Computed values

[WC] LaY5Sb3As3 (Cm) (remark: doubtful: it includes the strain energy of another functional's geometry): energy of mixing from LaY5Sb6 and LaY5As6 in the C2/m structure = 27.98 meV/atom